{"compound": "Fe3CoNi", "space_group": "P4mm", "system": "(1 1 0) facet, thickness t = 3.5 Å", "method": "vdW-DF-C09", "remark": "doubtful", "spin polarization P close to the Fermi level [%]": -66.35}
{"compound": "DyCuAs2", "space_group": "P4/nmm", "system": "(1 0 0) facet, thickness t = 3.9 Å", "method": "PBEsol", "spin polarization P close to the Fermi level [%]": -79.72, "largest local spin magnetic moment μ_spin [μ_B]": 4.537}